| formula | system | method | remark | result |
|---|---|---|---|---|
| a free-standing (001) film of 2 cation layers cut from monoclinic (P21/c) Hf0.5Zr0.5O2 | Hf and Zr in alternate planes, bare | r2SCAN+rVV10 | not checked against measurements; it may have no barrier to the lower form; only metastable | in-plane cation–anion polar displacement magnitude δ∥ at the film center 0.060 Å; absolute value of the out-of-plane polar displacement u_OOP (cations relative to anions, slab centre) 0.014 Å |
| reaction Cu(CH3C(O)CHC(CH2)O)* → Cu* + CH3C(O)CHC(CH2)O* on Al-terminated θ-CuAl2(001) | - | rev-vdW-DF2 | this method missed its lab check | activation energy from the adsorbed reactant 0.24 eV |
| SiH3I adsorbed on δ-Ni2Si(100) (b < a < c setting) with Ni termination | - | r2SCAN+rVV10//rev-vdW-DF2 | the same calculation in rev-vdW-DF2 missed its lab check | chemisorption or physisorption energy (negative if bound) -2.61 eV; formation energy (gas-phase references: SiH4, HI, H2) -3.31 eV |
| gas-phase reaction Al(acac)I2 → AlI2 + acac | acac: acetylacetonate | ωB97M-V//PBE0-D3(BJ) | not checked against measurements | ΔrH(298 K) 566.4 kJ mol⁻¹ |
| SiI3OC(CH3)(CHC(CH3)(O))* → acac* + SiI3* on the Ru/Si-terminated (110) surface of CsCl-type RuSi | acac: acetylacetonate | harmonic transition-state theory on RPBE//rev-vdW-DF2 | a lower, chelated state may have been missed; it probably has a faster way to split; only an estimate, as no saddle converged; the reactant is unbound in this method, so this means little | log10(k1/s⁻¹), forward step, T = 200 °C 5.6; log10(k1/s⁻¹), forward step, T = 300 °C 6.8; log10(k1/s⁻¹), forward step, T = 400 °C 7.6 |
| Si-doped antipolar orthorhombic Pbca ZrO2 with 6.25% of the cation sites occupied by Si | epitaxial constraint: polar phase (111), biaxial strain +1%, orientation of lowest energy for this phase, 1 SQS, Zr30Si2O64 | HSE06 on r2SCAN+rVV10 geometries | not checked against measurements | theoretical bandgap (counting any defect levels) 5.07 eV |
| elementary step SiI3* + * → SiI2* + I* on CoSi2(111) with Si termination | - | harmonic transition-state theory on RPBE//rev-vdW-DF2 | - | log10(k1/s⁻¹), forward step, T = 200 °C 11.3; log10(k1/s⁻¹), forward step, T = 300 °C 11.4; log10(k1/s⁻¹), forward step, T = 400 °C 11.6; log10 of the reverse rate constant in s⁻¹ at 300 °C, per site at unit coverages 7.8 |
| dissociative ionization of gas-phase PtOF2 by electron impact to give PtOF⁺ + F + 2e⁻ | - | r2SCAN-D4//ωB97X-D3(BJ) | not checked against measurements | 0 K thermochemical limit for the reaction 13.75 eV |
| hydroxylated monoclinic ZrO2(-111) facet bearing 4.5 bridging OH groups per square nanometer | reaction O-H* + Ru(EtCp)(NC4H4) → O-Ru(NC4H4)* + EtCpH (Ru(EtCp)(NC4H4) = (ethylcyclopentadienyl)(pyrrolyl)ruthenium), cell footprint 1.33 nm², gas pressure set to 10 Pa | transition-state theory on ωB97M-V//r2SCAN+rVV10 | r2SCAN+rVV10 missed its lab check on sticking probabilities; a higher saddle may lie on the way; with estimated vibrations | log10 of the rate constant from the adsorbed state in s⁻¹ at 250 °C -10.1 |
| an adatom of H on the S face on free-standing monolayer MoSSe (Janus 2H) | - | HSE06 | a charge is only barely stable; such values missed their lab check | (0/-) acceptor level above the valence band 2.10 eV; (0/-) acceptor level below the conduction band 0.01 eV; charge-state transition energy E(0/-1) on the absolute vacuum scale -3.97 eV |
| gaseous Hf(OtBu)4 | name: tetrakis(tert-butoxo)hafnium | ωB97X-D3(BJ) | - | zero-point energy 13.721 eV |
| C2H2 precursor or reactant on an unpassivated α-Al2O3(0001) surface | coverage 0.73 × 10¹⁴ cm⁻², molecular state | r2SCAN+rVV10 | - | shortest C_ads–Al_surf bond distance 1.92 Å; shortest C_ads–O_surf bond distance 1.46 Å; largest adsorption-induced change in C-C bond length 0.125 Å; largest change in C-H bond length on adsorption 0.017 Å |